Calculated properties

Crystal & Symmetry & System & Theory & Frequency below which heat is carried in 100 nm grains (50%) [cm-1] & Frequency below which heat is carried in 100 nm grains (90%) [cm-1] \\
\hline
Sr$_{2}$CrN$_{3}$ & #2 & evaluated at temperature T = 600 K & DFT-r2SCAN & 69 & 341 \\